DFT results

Si(100)-(2×1), with one Cl on each dimer atom, one impact of a neutral 75 eV Ar atom, incident along the normal, aimed at a point 0.1 Å from the middle of the widest gap between the top atoms, on a line that passes 1.90 Å from Si 1.2 Å below the top and 0.15 Å from Si 2.5 Å below the top, slab at 0 K | r²SCAN molecular dynamics (remark: the slab is thin for this impact; one trajectory, not a mean) | max. Ar depth relative to the highest host atom (positive below, negative above): 3.92 angstrom